First-principles data

* monoclinic HfO2, Ta substitutional on Hf next to a Ca substitutional on Hf (Ta_Hf–Ca_Hf), charge -2, spin 1/2, about C1 symmetry, nucleus: Ta with 7 O at 1.96 to 2.26 Å, part of the defect and with the most spin: DD-PBE0 on HSE06 geometries (remark: transition-metal guests' couplings missed their lab check; the orbital term is left out, and may be large; the isotropic part lacks core polarization) axial ¹⁸¹Ta hyperfine coupling b (A∥ = a + 2b) -71.3 MHz